Compound & Space group & Case & Functional & Remark & Energy relative to the C2 order with 75% unlike pairs [meV/atom] \\
\hline
triclinic ordered Ge$_{0.5}$Si$_{0.5}$O$_{2}$ & P1 & P1 chemical order, 25% hetero-pairs & optB86b-vdW & doubtful: it includes the strain energy of another functional's geometry & -20.32 \\